Computed values

1. amorphous InGaZnO₄, Ga atom (bonded to 4 O; 3.52 Å from the defect) at interstitial H (charge +1; as a hydroxyl; nearest metals Zn at 2.5 Å, Ga at 2.5 Å, In at 2.6 Å, In at 3.4 Å and In at 3.4 Å): r2SCAN (remark: such values missed their lab check; a learned potential made the glass) ⁷¹Ga quadrupolar coupling constant C_Q -11.5 MHz, ηQ 0.42
2. amorphous Ga₂O₃, Ga atom (bonded to 5 O at 1.84 to 2.07 Å), defect-free, melt-quenched sample 3: r2SCAN (remark: such values missed their lab check; a learned potential made the glass) ⁷¹Ga quadrupolar coupling constant C_Q -20.0 MHz, ηQ 0.75
3. amorphous In-Ga-Zn-O (In:Ga:Zn = 2:2:1), Ga atom (bonded to 5 O at 1.85 to 2.04 Å) (the higher in coupling of 2 such), defect-free, melt-quenched sample 6: HSE06 on r2SCAN geometries (remark: such values missed their lab check; a learned potential made the glass; the sign means little, as η is near 1) ⁷¹Ga quadrupolar coupling constant C_Q -17.4 MHz
4. amorphous In-Ga-Zn-O (In:Ga:Zn = 1:3:2), Ga atom (bonded to 4 O; 3.96 Å from the defect) at an O vacancy holding one H (charge -1; as H on metal; the missing O was bonded to 2 In, 1 Ga and 1 Zn; nearest metals Ga at 1.8 Å, In at 1.9 Å, Zn at 2.6 Å, In at 3.0 Å and Ga at 3.6 Å): LAK on r2SCAN geometries (remark: such values missed their lab check; a learned potential made the glass; it may ionize in a larger cell; metals trap two of the electrons, and in HSE06 such forms are almost never as stable as charge +1) ⁷¹Ga quadrupolar coupling constant C_Q -20.6 MHz
5. amorphous Ga-Zn-O with Ga:Zn = 1:2, Ga atom (bonded to 4 O; 3.46 Å from the defect) at an O vacancy (charge 0; the missing O was bonded to 1 Ga and 2 Zn; nearest metals Zn at 1.4 Å, Ga at 1.5 Å, Zn at 2.2 Å, Ga at 3.2 Å and Ga at 3.5 Å): r2SCAN (remark: such values missed their lab check; a learned potential made the glass) ⁷¹Ga quadrupolar coupling constant C_Q -9.9 MHz, ηQ 0.74